Y2Sc2Cu4O4TeSe3 [I4mm]; r2SCAN (remark: doubtful); hole mass (harmonic mean over directions) 0.636 m_e
Cs2TeCl4Br2 [I4/mmm]; OFR2; hole mass (harmonic mean over directions) 1.837 m_e